Computed values

With vdW-DF2, we obtain for a neutral Sb$_{\mathrm{Cu}}$ center (site 1 of 11) in Cu$_{11}$Sb$_3$ (space group No. 6) (28-atom cell) an electronic DOS in a window of about ±0.4 eV centered on the Fermi energy of 0.239 states/eV per atom.
Calculations on SrCaNi4Sn2 (space group P-6m2) with hybrid DFT (HSE06) yield a c$_{33}$ of 85.88 GPa, a c$_{44}$ of 16.95 GPa and a Hill-averaged Poisson ratio of 0.298.
Calculations on the MgLa$_4$Cu (110) surface (space group No. 123) (10.4 Å film) with hybrid DFT (HSE06) yield a WF of 2.87 eV.
Calculations on a neutral v$_{\mathrm{Co}}$ center (site 2 of 7) in PdCo$_7$Si$_2$Ge$_2$ (space group No. 6) (24-atom cell) with DFT (r2SCAN) yield an average outward displacement of the defect's nearest neighbors of -0.011 angstrom and a max. displacement of host atoms of 0.194 angstrom.